Calculated properties

[r²SCAN ΔSCF on HSE06 geometries] Si3N4 on the polar faces of GaN, N atom (bonded to 4 Ga at 1.91 to 2.00 Å; 2.3 Å from the defect's centre; 6.0 Å into the GaN from the interface at the N face (000-1) of GaN) at interstitial H (charge -1; 4.7 Å into the GaN from the interface at the N face (000-1) of GaN) in a stack (remark: atoms' shifts narrowly missed their lab check; one small model of the interface): core-level N 1s binding-energy shift (relative to the mean line inside the GaN without the defect) = -0.58 eV
[r²SCAN] planar-constrained hexagonal h-AlN with 4.17% of the cations replaced by Be and 4.17% by Sn, fully relaxed Al44Be2Sn2N48 supercell, one special quasi-random structure (remark: the same calculation in HSE06 missed its lab check): computed band gap (counting any defect levels) = 3.3 eV
[harmonic transition-state theory on rev-vdW-DF2] reaction Ir(CH2CHCHCH2)(Cp)* → Ir(cyclo[CCHCHCHCH])(CH2CHCHCH2)* + H* on Ir(211) precovered with 7.7 NH per nm², lateral cell area: 1.82 nm² (remark: this method missed its lab check on clean surfaces' barriers; any barrier to entering the layer is left out; may be too fast, as any rise to the separated fragments isn't counted): log10 of the reaction probability per collision from the gas (300 °C, if the layer doesn't block it) = 0.0
[r²SCAN+rVV10] atomic N adsorbed on hydroxylated α-Al2O3(1-102), with 4.1 terminal OH and 4.1 bridging OH per nm², coverage 0.82 per nm², reacted: NH (with H from the surface, on Al and O) (remark: not checked against measurements; other products may be lower): reactive adsorption energy from the gas (negative if exothermic) = -2.39 eV